{"compound": "trigonal WSSe", "space_group": "No. 164", "system": "freestanding sheet, layer count 1", "method": "PBE0@PBE", "remark": "doubtful", "ionization potential (IP) [eV]": 5.61}